Computed values

Within r2SCAN+D3(BJ), the Te_Se defect (next to 3 Zr) in trigonal ZrSn3S6Se2 in P3m1, No. 156 (1/6 substitution) is found to have a calculated widest gap near the Fermi level of 0.290 eV and a calculated gap between filled and empty levels of 0.290 eV. Within PET-OMat-S (machine-learned potential), hexagonal Hf2GaC in P6_3/mmc, No. 194 is found to have an energy of formation of -0.79 eV/atom.